* Au1 Ba1 Ge1 Sn2 (space group I4mm, tetragonal): r2SCAN+SOC (remark: doubtful: it includes the strain energy of another functional's geometry) enthalpy of formation -0.5 eV per atom
* YLu3Ni4Sb4 (space group P-43m): PBEsol enthalpy of formation -0.9 eV per atom
* Sb3GaN4 (space group P3m1): N12 enthalpy of formation 0.5 eV per atom
* Ge3 Si1 V1 W1 (space group Amm2, orthorhombic): r²SCAN enthalpy of formation -0.1 eV per atom
* Pd1 V2 (space group P4/nmm, tetragonal): HSE06 (remark: doubtful: it includes the strain energy of another functional's geometry) enthalpy of formation -0.3 eV per atom
* Nb3Co4Zn (space group R-3m): MACE-MPA-0 (machine-learned potential) enthalpy of formation -0.1 eV per atom
* Ag2 Ca1 Ge1 (space group R3̄m, rhombohedral): r²SCAN enthalpy of formation -0.2 eV per atom
* Ag1 Cs1 H3 (space group I4/mmm, tetragonal): WC (remark: doubtful: it includes the strain energy of another functional's geometry) enthalpy of formation 0.0 eV per atom
* ordered SrBr₁.₇₅Cl₀.₂₅ (space group P4̄3m, cubic): PET-OMAD-S (machine-learned potential) enthalpy of formation -2.3 eV per atom
* C2 Sn1 V3 (space group P6₃/mmc, hexagonal): PET-MAD-S 1.6 (machine-learned potential) enthalpy of formation -0.5 eV per atom
* NaMoCl6 (space group R-3): LDA (remark: doubtful: it includes the strain energy of another functional's geometry) enthalpy of formation -1.2 eV per atom
* LaTiTaO6 (space group P-31c): r2SCAN+D3(BJ)-ATM enthalpy of formation -3.5 eV per atom
* ordered MoSSe₀.₅Te₀.₅ (space group P3m1, trigonal): PBEsol (remark: doubtful: it includes the strain energy of another functional's geometry) enthalpy of formation -0.5 eV per atom
* As1 Ca2 Rh3 (space group R3̄m, rhombohedral): LDA enthalpy of formation -0.7 eV per atom
* KBiSn2O6 (space group P4mm): TPSS (remark: doubtful: it includes the strain energy of another functional's geometry) enthalpy of formation -1.6 eV per atom
* ordered HfSi₀.₇₅Ge₀.₂₅S (space group I4̄2m, tetragonal): rev-vdW-DF2 (remark: doubtful: it includes the strain energy of another functional's geometry) enthalpy of formation -1.3 eV per atom